Calculations on C_Hf defect near the interface between amorphous HfO₂ and the amorphous InGaZn₄O₇ beneath it (1.2 Å into the amorphous HfO2 from interface 1, at a site bonded to 5 O) with TASK (remark: one site in one model; shallow levels aren't counted; includes a wider rearrangement of the stack) yield a stable charge with the Fermi level at the VBM of amorphous InGaZn4O7 of 2 e and a stable charge with the Fermi level at the CBM of amorphous InGaZn4O7 of 0.00 e.
Calculations on Ga on Al's site near the interface of amorphous Al2O3 on amorphous InGaZn4O7 (1.8 Å into the amorphous Al2O3 from interface 2, at a site bonded to 5 O) with hybrid DFT (HSE06) (remark: one site in one model; shallow levels aren't counted) yield a stable charge with the Fermi level at the VBM of amorphous InGaZn4O7 of 2 e and a stable charge with the Fermi level at the CBM of amorphous InGaZn4O7 of 0.00 e.